Within DFT (PBEsol), Ni<sub>4</sub>Bi<sub>3</sub>Sb (No. 187) (+3% axial strain in the [1-100] direction) is found to have an average transverse strain of -1.000 %.
Within DFT (PBE), KMo2AgC2 (P-6m2) (-1.5% uniaxial strain along [0001]) is found to have an average transverse strain of 0.286 %.